First-principles data

1. LaAu3O6 (space group C2/m): r²SCAN+rVV10 energy relative to the most stable decomposition products 13 meV/atom
2. Pd7Au2Bi (space group C2/m): r²SCAN+rVV10 energy relative to the most stable decomposition products 5 meV/atom
3. Cs2Ba8Pt3Au7 (space group Amm2): PBE energy relative to the most stable decomposition products 26 meV/atom
4. KCaBi2O6 (space group Pmc21): r²SCAN energy relative to the most stable decomposition products 16 meV/atom, DOS at the Fermi level 0.11 per eV per atom
5. MgSnI4 (space group P-3m1): r²SCAN+rVV10 energy relative to the most stable decomposition products 14 meV/atom
6. ScOF (space group Pbca): r²SCAN+rVV10 energy relative to the most stable decomposition products -21 meV/atom
7. Hg3Se2Cl2 (space group I213): r²SCAN energy relative to the most stable decomposition products -56 meV/atom
8. Hf2Tl3C (space group P-3m1): r²SCAN+rVV10 energy relative to the most stable decomposition products 118 meV/atom, DOS at the Fermi level 0.29 per eV per atom
9. Na3TaBr2F6 (space group P-1): r²SCAN+rVV10 energy relative to the most stable decomposition products 30 meV/atom
10. Y2Ru (space group I4/mcm): PBE energy relative to the most stable decomposition products 18 meV/atom
11. Sr2Y2Cu13 (space group R-3m): PBE energy relative to the most stable decomposition products 63 meV/atom
12. CdSb2O4 (space group Pbcn): r²SCAN+D4 energy relative to the most stable decomposition products 43 meV/atom
13. ZrCo2SiC (space group Cmcm): r²SCAN energy relative to the most stable decomposition products 46 meV/atom, DOS at the Fermi level 0.29 per eV per atom
14. Y2ScO3Br3 (space group C2/m): r²SCAN energy relative to the most stable decomposition products 15 meV/atom
15. AcThB2C2 (space group C2/m): r²SCAN energy relative to the most stable decomposition products 37 meV/atom, DOS at the Fermi level 0.31 per eV per atom
16. Na3AsS4 (space group P-421c): r²SCAN energy relative to the most stable decomposition products -31 meV/atom